Crystal & System & Method & Remark & Result \\
\hline
the gas-phase reaction AlH2F → AlF + H2 & - & RPBE//ωB97M-V & the same calculation in ωB97M-V missed its lab check on main-group barriers & activation enthalpy of an individual reaction step at 298 K 303.6 kJ mol⁻¹ \\
gas-phase reaction Y(OEt)3 + NH3 → Y(NH2)(OEt)2 + EtOH & - & ωB97M(2)//PBE0-D3(BJ) & not checked against measurements; the saddle lies below the separated products; the reactants first form a complex; the barrier from the reactants' complex may be much higher & HTS − ΣH(separated reactants) at 298 K, one step -25.9 kJ mol⁻¹ \\
gas-phase reaction MoO2(acac)2 → MoO2(CH3C(O)CHC(CH2)O) + Hacac & Hacac: acetylacetone (enol), acac: acetylacetonate & RPBE//PBE0-D3(BJ) & the same calculation in ωB97M-V missed its lab check on main-group barriers & activation enthalpy of an individual reaction step at 298 K 174.7 kJ mol⁻¹ \\
gas-phase reaction Sn(OEt)2 → Sn(OH)(OEt) + C2H4 & - & ωB97M(2)//PBE0-D3(BJ) & not checked against measurements & single-step barrier height in enthalpy at 298 K 259.8 kJ mol⁻¹ \\
gas-phase reaction Al(CH3)2Cp → Al(cyclo[CCHCHCHCH])(CH3) + CH4 & - & RPBE//PBE0-D3(BJ) & the same calculation in ωB97M-V missed its lab check on main-group barriers & activation enthalpy of an individual reaction step at 298 K 249.2 kJ mol⁻¹ \\
the gas-phase insertion SiF4 + SiCl2 → SiCl2FSiF3 & - & ωB97M-V//ωB97X-D3(BJ) & this method missed its lab check on activation energies & activation enthalpy ΔH‡ at 298 K for the singlet pathway from isolated reactants 74.2 kJ mol⁻¹ \\
gas-phase reaction MoCpEt(CO)3 + NH3 → MoCp(NH2)(CO)3 + C2H6 & - & PBE0-D3(BJ) & not checked against measurements; the barrier from the reactants' complex may be much higher & HTS − ΣH(separated reactants) at 298 K, one step 218.0 kJ mol⁻¹; entropy change from separated reactants to the transition state of one step (298 K, 1 bar) -134 J/(mol K) \\
gas-phase reaction Al(iPr-amd)Cl2 → Al(CH3)Cl2 + CH3CH(CH3)NCNCH(CH3)CH3 & iPr-amd: N,N'-diisopropylacetamidinate & ωB97M-V//PBE0-D3(BJ) & this method missed its lab check on main-group barriers; the saddle lies below the separated products; a bond opens before this saddle, over an unknown barrier & activation enthalpy of an individual reaction step at 298 K 255.9 kJ mol⁻¹ \\
gas-phase reaction SiH2(NMe2)2 + HF → SiH2F(NMe2) + HNMe2 & - & ωB97M(2)//PBE0-D3(BJ) & not checked against measurements; the barrier from the reactants' complex may be much higher & HTS − ΣH(separated reactants) at 298 K, one step 3.0 kJ mol⁻¹ \\
gas-phase reaction SiH3(NSi2H6) → SiH(NSi2H6) + H2 & NSi2H6: disilylamido & ωB97M-V//PBE0-D3(BJ) & this method missed its lab check & single-step barrier height in enthalpy at 298 K 255.2 kJ mol⁻¹; one-step activation free energy at 298 K and 1 bar 252 kJ mol⁻¹; one-step activation free energy at 500 K and 1 bar 249 kJ mol⁻¹; one-step activation free energy at 700 K and 1 bar 247 kJ mol⁻¹ \\
gas-phase reaction PdCp(allyl) + H2 → Pd(allyl)H + CpH & - & PBE0-D3(BJ) & not checked against measurements; the saddle lies below the separated products; oxidative addition wasn't searched & HTS − ΣH(separated reactants) at 298 K, one step 83.6 kJ mol⁻¹; entropy change from separated reactants to the transition state of one step (298 K, 1 bar) -114 J/(mol K) \\
the gas-phase silylation CoCp2 + SiH4 → Co(SiH3)Cp + CpH & - & PBE0-D3(BJ)//ωB97X-D3(BJ) & not checked against measurements; the saddle lies below the separated products; part of the path wasn't followed, so the barrier may be higher & 298 K activation enthalpy for the doublet channel measured from the separated-reactant asymptote 104.5 kJ mol⁻¹ \\
gas-phase reaction ZrCl3(NiPr2) → ZrHCl3 + iPrN=CMe2 & - & PBE0-D3(BJ) & not checked against measurements; the saddle lies below the separated products & single-step barrier height in enthalpy at 298 K 170.3 kJ mol⁻¹; molar entropy of activation for one step at 298 K and 1 bar -2 J/(mol K) \\
the gas-phase reaction GaMe2Cl + NH3 → GaMeCl(NH2) + CH4 & - & CCSD(T)//PBE0-D3(BJ) & not checked against measurements; the barrier from the reactants' complex may be much higher & HTS − ΣH(separated reactants) at 298 K, one step 84.0 kJ mol⁻¹ \\
gas-phase reaction Si(NHEt)(NMe2)3 → Si(NH2)(NMe2)3 + C2H4 & - & ωB97M(2)//PBE0-D3(BJ) & not checked against measurements & single-step barrier height in enthalpy at 298 K 290.6 kJ mol⁻¹ \\
the gas-phase protolysis WH2Cp2 + HCOOH → WH(HCOO)Cp2 + H2 & - & PW6B95-D3(BJ)//ωB97X-D3(BJ) & the same calculation in ωB97M-V missed its lab check on activation energies & activation enthalpy ΔH‡ at 298 K for the singlet pathway from isolated reactants 138.6 kJ mol⁻¹ \\
gas-phase reaction AlH2I → AlH + HI & - & RPBE//ωB97M-V & the same calculation in ωB97M-V missed its lab check on main-group barriers; the saddle lies below the separated products & activation enthalpy of an individual reaction step at 298 K 209.3 kJ mol⁻¹ \\
the gas-phase silylation Ti(N(CH3)2)3Cp + Si2H6 → Ti(N(CH3)2)2(SiH3)Cp + SiH3N(CH3)2 & - & PW6B95-D3(BJ)//ωB97X-D3(BJ) & not checked against measurements & activation enthalpy ΔH‡ at 298 K for the singlet pathway from isolated reactants 92.4 kJ mol⁻¹ \\
gas-phase reaction Hacac → CH3C(O)CHCCH2 + H2O & Hacac: acetylacetone (enol) & ωB97M(2)//PBE0-D3(BJ) & the same calculation in ωB97M-V missed its lab check on main-group barriers & activation enthalpy of an individual reaction step at 298 K 380.7 kJ mol⁻¹ \\
gas-phase reaction Si(nPr)(OMe)3 + HF → Si(nPr)F(OMe)2 + MeOH & - & CCSD(T)//PBE0-D3(BJ) & not checked against measurements; the barrier from the reactants' complex may be much higher & HTS − ΣH(separated reactants) at 298 K, one step 55.5 kJ mol⁻¹ \\
gas-phase reaction CoCp2 + Si(NH2)4 → Co(NHSi(NH2)3)Cp + CpH & second reactant: a molecular model of an amino group; surface modeled: silicon nitride & PW6B95-D3(BJ)//ωB97X-D3(BJ) & not checked against measurements; another of the model's groups binds in the highest saddle, which may lie too low & 298 K activation enthalpy for the doublet channel measured from the separated-reactant asymptote 112.2 kJ mol⁻¹ \\
gas-phase reaction SiMe3(NHSiMe3) + H2O → SiMe2(NHSiMe3)(OH) + CH4 & - & r2SCAN-D4//PBE0-D3(BJ) & not checked against measurements; the barrier from the reactants' complex may be much higher & HTS − ΣH(separated reactants) at 298 K, one step 162.7 kJ mol⁻¹ \\
gas-phase reaction Hf(OMe)3(OtBu) → Hf(OH)(OMe)3 + Me2C=CH2 & - & CCSD(T)//PBE0-D3(BJ) & not checked against measurements & single-step barrier height in enthalpy at 298 K 264.5 kJ mol⁻¹ \\
gas-phase oxygen transfer Pt(CH3)2(cod) + N2O → PtO(CH3)2(cod) + N2 & cod: 1,5-cyclooctadiene & PBE0-D3(BJ)//ωB97X-D3(BJ) & the same calculation in ωB97M-V missed its lab check on activation energies & activation enthalpy ΔH‡ at 298 K for the singlet pathway from isolated reactants 214.6 kJ mol⁻¹ \\
gas-phase reaction Y(NEt2)3 → YH(NEt2)2 + EtN=CHMe & - & CCSD(T)//PBE0-D3(BJ) & not checked against measurements; the saddle lies below the separated products & single-step barrier height in enthalpy at 298 K 92.2 kJ mol⁻¹ \\
gas-phase reaction between WOF4 and CH3 yielding WOF3 and CH3F by abstraction & - & PW6B95-D3(BJ)//ωB97X-D3(BJ) & the same calculation in ωB97M-V missed its lab check on activation energies; strong spin-orbit coupling is left out & 298 K activation enthalpy for the doublet channel measured from the separated-reactant asymptote 71.7 kJ mol⁻¹ \\
gas-phase reaction ReF6 + NH3 → ReF5(NH2) + HF & - & r2SCAN-D4//PBE0-D3(BJ) & not checked against measurements; spin-orbit coupling is treated only roughly; the barrier from the reactants' complex may be much higher & HTS − ΣH(separated reactants) at 298 K, one step 62.3 kJ mol⁻¹ \\
the gas-phase abstraction WO2Cl2 + SiH3 → WO2Cl + SiH3Cl & - & PBE0-D3(BJ)//ωB97X-D3(BJ) & the same calculation in ωB97M-V missed its lab check on activation energies; the saddle lies below the separated products; strong spin-orbit coupling is left out & 298 K activation enthalpy for the doublet channel measured from the separated-reactant asymptote -18.1 kJ mol⁻¹ \\
the gas-phase reaction Mn(MeCp)(CO)3 + HF → MnF(CO)3 + MeCpH & - & PBE0-D3(BJ) & not checked against measurements; the saddle lies below the separated products; the barrier from the reactants' complex may be much higher & HTS − ΣH(separated reactants) at 298 K, one step 150.6 kJ mol⁻¹; entropy change from separated reactants to the transition state of one step (298 K, 1 bar) -130 J/(mol K) \\
the gas-phase reaction HfCpCl3 + Si(NH2)4 → Hf(NH2)CpCl2 + SiCl(NH2)3 & second reactant: a molecular model of an amino group; surface modeled: silicon nitride & PW6B95-D3(BJ)//ωB97X-D3(BJ) & not checked against measurements; the saddle lies below the separated products; another of the model's groups binds in the highest saddle, which may lie too low & activation enthalpy ΔH‡ at 298 K for the singlet pathway from isolated reactants -25.5 kJ mol⁻¹ \\
the gas-phase reaction HiPr-amd → CH3CH(CH3)NHC(CH3)NH + CH3CHCH2 & HiPr-amd: N,N'-diisopropylacetamidine & ωB97M-V//PBE0-D3(BJ) & this method missed its lab check on main-group barriers & activation enthalpy of an individual reaction step at 298 K 271.7 kJ mol⁻¹ \\
the gas-phase insertion TiI4 + SiF2 → Ti(SiF2I)I3 & - & r2SCAN-D4//ωB97X-D3(BJ) & the same calculation in ωB97M-V missed its lab check on activation energies & activation enthalpy ΔH‡ at 298 K for the singlet pathway from isolated reactants -8.8 kJ mol⁻¹ \\